Simulation summary

## CH<sub>2</sub>C* dissociation to CHC* + H* at the (110) surface of tungsten
r2SCAN+rVV10//rev-vdW-DF2 results
remark: the same calculation in rev-vdW-DF2 missed its lab check
forward activation barrier from the adsorbed reactant: 0.11 eV

## CH<sub>3</sub>C(C)C(CH)(CH<sub>3</sub>)O* dissociation to CH<sub>3</sub>C(C)C(C)(CH<sub>3</sub>)O* + H* at the (0001) surface of ruthenium
r2SCAN+rVV10//rev-vdW-DF2 results
remark: the same calculation in rev-vdW-DF2 missed its lab check
forward activation barrier from the adsorbed reactant: 0.23 eV

## mono-F-terminated Si(111), one F per top-layer Si, etch step (*Si)3Si• + XeF2(g) → (*Si)3SiF + XeF(g) (the dangling bond taking F from XeF2), 1.15 nm² surface cell
r2SCAN+rVV10 results
remark: this method missed its lab check on barriers; no saddle was found; semilocal DFT tends to lower or remove radicals' barriers; the barrier from the intact adsorbed state is unknown
E<sub>TS</sub> − E<sub>IS</sub>: 0.00 eV
max_(i<j) (E<sub>j</sub> − E<sub>i</sub>) along the reaction path, including desorption: 0.10 eV

## gas-phase DEA reaction CH<sub>2</sub>BrI + e⁻ → CH<sub>2</sub>I + Br⁻
PBE0-D3(BJ)//ωB97X-D3(BJ) results
remark: not checked against measurements
thermodynamic threshold energy at 0 K: -0.55 eV

## decomposition of SiH<sub>3</sub>SiH<sub>2</sub>* into SiH<sub>3</sub>* + SiH<sub>2</sub>* on the Si-terminated (021) facet of TiSi<sub>2</sub> in the C49 structure (cell axes a < c < b)
RPBE//rev-vdW-DF2 results
remark: not checked against measurements
reaction energy for separately adsorbed reactants and products: -0.43 eV

## C (Fd-3m), point defect N<sub>C</sub>, charge state q = 0, spin S = 1/2
PBEsol (partly with r2SCAN force constants) + T-matrix and Boltzmann transport results
remark: the same calculation in r2SCAN missed its lab check; leaves out scattering by the defect's spin or reorientation; from a small supercell, whose images affect the defect strongly
lattice heat conductivity for 1 × 10¹⁷ defects per cubic centimetre at 300 K: 2310 W/(m K)
k<sub>L</sub> (300 K, defect conc. 1e18 cm⁻³): 2270 W/(m K)
phononic thermal conductivity at 300 K with 1 × 10¹⁹ defects per cubic centimetre: 1970 W/(m K)
phonon thermal conductivity at 300 K and a defect density of 1 × 10²⁰ cm⁻³: 1130 W/(m K)
lattice thermal conductivity (LTC) with 1 × 10^21 defects/cm^3 at T = 300 K: 478 W/(m K)

## InGaZnO<sub>4</sub> (amorphous, low density, 5.53 g/cm³), O atom (bonded to 1 In, 1 Ga and 1 Zn; 2.38 Å from the defect) at interstitial H (charge +1; as a hydroxyl; nearest metals Ga at 2.3 Å, Zn at 2.6 Å, Zn at 2.9 Å, Zn at 3.6 Å and Zn at 3.6 Å)
r2SCAN meta-GGA results
remark: such values missed their lab check; a learned potential made the glass; includes a lasting rearrangement of the glass
¹⁷O quadrupolar coupling constant C_Q: 5.29 MHz
asymmetry parameter of the nuclear quadrupole interaction: 0.47

## gas-phase reaction Ru(EtCp)(dmpd) + H2 → Ru(dmpd)H + EtCpH, dmpd: 2,4-dimethylpentadienyl
transition-state theory on CCSD(T)//PBE0-D3(BJ) results
remark: not checked against measurements; the saddle lies below the separated products; oxidative addition wasn't searched
log10 of the pseudo-first-order rate coefficient (s⁻¹) at 200 °C under 100 Pa of the co-reactant: -23.6
log10 of the pseudo-first-order rate coefficient (s⁻¹) at 300 °C under 100 Pa of the co-reactant: -17.6
log10 of the pseudo-first-order rate coefficient (s⁻¹) at 400 °C under 100 Pa of the co-reactant: -13.4

## gas-phase reaction AlH(CH3)Br → Al(CH3)Br + H
CCSD(T)//PBE0-D3(BJ) results
remark: not checked against measurements
molar reaction enthalpy at 298 K: 351.3 kJ/mol

## the gas-phase reaction Mg(EtCp)2 → Mg(EtCp) + EtCp
a collision-limit estimate on CCSD(T)//PBE0-D3(BJ) results
remark: not checked against measurements
upper-bound log10 k(p→∞) at 200 °C, with k in s⁻¹: -16.5
upper-bound log10 k(p→∞) at 300 °C, with k in s⁻¹: -10.0
upper-bound log10 k(p→∞) at 400 °C, with k in s⁻¹: -5.4

## an isolated pair of neutral B and Pb atoms, lowest electronic state found, relative to the separate atoms
scalar-relativistic LDA results
remark: not checked against measurements
interaction energy at a separation of 0.2 Å: 6517.5 eV
interaction energy at a separation of 0.25 Å: 4053.2 eV
interaction energy at a separation of 0.3 Å: 2672.9 eV
interaction energy at a separation of 0.35 Å: 1819.3 eV
interaction energy at a separation of 0.4 Å: 1278.1 eV
interaction energy at a separation of 0.45 Å: 926.4 eV

## wurtzite GaN:Sc with 25% cation substitution and Sc columns running along the c axis, Ga<sub>36</sub>Sc<sub>12</sub>N<sub>48</sub> cell relaxed to zero stress, P reversal in 48 f.u., lowest-energy path obtained with no constraints imposed
DFT (PBEsol) results
remark: not checked against measurements
energy barrier to polarisation reversal, ΔE<sub>b</sub>: 91.5 meV per formula unit

## clean (111) surface of copper, reaction [C2F3O2]* + HfCl4 → Cl* + [C2F3O2]HfCl3* at a full inhibitor layer of CF3COOH (bound by CF3COOH → C2O2F3* + ½ H2; 6.1 per nm²), 1.48 nm² supercell
rev-vdW-DF2//r2SCAN+rVV10 results
remark: not checked against measurements; a chelated product may be lower
energy of the adsorbed products relative to the separated reactants: -0.04 eV

## substitutional molybdenum on the sulfur sublattice of an unsupported 2H-MoS<sub>2</sub> monolayer at 4% tensile biaxial strain
rev-vdW-DF2 results
remark: such values missed their lab check
(+/0) thermodynamic transition level above the valence band edge: -0.30 eV
(+/0) thermodynamic transition level below the conduction band edge: 1.20 eV
(+1/0) charge transition level relative to the vacuum level: -6.24 eV
(0/-) thermodynamic transition level above the valence band edge: 0.98 eV
(0/-) thermodynamic transition level below the conduction band edge: -0.08 eV
(0/-1) charge transition level relative to the vacuum level: -4.96 eV

## amorphous SiO<sub>2</sub> surface with an OH density of 4.1 nm⁻², reaction BuCCH → C6H9* + H* (by C-H scission, opening one of the surface's Si-O bonds; BuCCH = 1-hexyne), at a gas pressure of 10 Pa, in a 1.45 nm² simulation cell
transition-state theory on HSE06-D3(BJ)//r2SCAN+rVV10 results
remark: r2SCAN+rVV10 missed its lab check on sticking probabilities; a higher saddle may lie on the way; one patch of a glass that a learned potential made; the product can fall back, so it assumes a further step that takes 1 s; the slab has a lower form; with estimated vibrations
log10 of net reaction events per site per second at 150 °C, disregarding competing reactions: -14.8
log10 of net reaction events per site per second at 250 °C, disregarding competing reactions: -12.3
log10 of net reaction events per site per second at 350 °C, disregarding competing reactions: -11.8
log10 of net reaction events per site per second at 450 °C, disregarding competing reactions: -12.2

## clean (110) surface of molybdenum, inhibitor layer of isopropanol (bound by iPrOH → C3H7O* + ½ H2), 1.54 nm² supercell
optB88-vdW//r2SCAN+rVV10 results
remark: r2SCAN+rVV10 missed its lab check on layers' densities and losses; the full layer's count is a toss-up
ΔE per molecule added, θ = 3.3 → 3.9 nm⁻²: -1.65 eV
ΔE per molecule added, θ = 3.9 → 4.6 nm⁻²: -0.75 eV

## monoclinic ZrO2 (P21/c), Cl on O's site, charge +2, spin 1/2, on the O site with 3 Zr at a mean 2.09 Å, about C1 symmetry, nucleus: O with 3 Zr at 2.05 to 2.18 Å, 2.62 Å from the atom with the most spin
r2SCAN on HSE06 geometries results
remark: this charge is never the stable one
¹⁷O C<sub>Q</sub>: -1.12 MHz
net spin within the atom's Voronoi cell: 0.077 electrons

## a single Rh adatom at a B step (with a triangular microfacet), with Ti in every second site of its edge, of Rh(111)
DFT (PBEsol) results
remark: the same calculation in r2SCAN+rVV10 missed its lab check on metal adatoms; the added element's arrangement is assumed; one such structure, met by chance
free-atom-referenced adsorption energy once the atom has entered or restructured the surface: -6.252 eV

## reactant complex of the gas-phase protolysis Pt(acac)2 + HCl → Pt(acac)Cl + Hacac, singlet; Hacac: acetylacetone (enol), acac: acetylacetonate
r2SCAN-D4//ωB97X-D3(BJ) results
remark: not checked against measurements
H − H(separated reactants) at 298 K: -30.1 kJ/mol

## gas-phase dissociation SMe⁻ → H2CS + H⁻, parent molecule: methanethiyl radical
ωB97M-V//ωB97X-D3(BJ) results
remark: not checked against measurements
energy change on dissociation at 0 K: 3.26 eV

## the gas-phase dissociative ionization e⁻ + BCpCl2 → BCl2 + Cp⁺ + 2 e⁻
ωB97M-V//ωB97X-D3(BJ) results
remark: not checked against measurements
thermodynamic threshold energy at 0 K: 12.01 eV

## amorphous In-Ga oxide (In:Ga = 2:1), Ga atom (bonded to 5 O; 3.32 Å from the defect) at an O vacancy (charge +2; the missing O was bonded to 3 In and 1 Ga; nearest metals Ga at 2.1 Å, In at 2.2 Å, In at 2.6 Å, In at 2.6 Å and Ga at 3.3 Å)
r2SCAN meta-GGA results
remark: such values missed their lab check; a learned potential made the glass
⁷¹Ga C_Q: -9.5 MHz
asymmetry parameter of the nuclear quadrupole interaction: 0.68

## the reaction MoF5* + H* → MoF4* + HF* on Si-terminated hexagonal MoSi2(10-11)
RPBE//rev-vdW-DF2 results
remark: this method puts whole depositions too far uphill; the surface itself rearranges
reaction energy for separately adsorbed reactants and products: 0.64 eV

## Cl⁻ + IrCl(NH2)⁺ ion-pair channel of gas-phase IrCl2(NH2) under electron impact
CCSD(T)//ωB97X-D3(BJ) results
remark: not checked against measurements
thermodynamic threshold energy at 0 K: 8.42 eV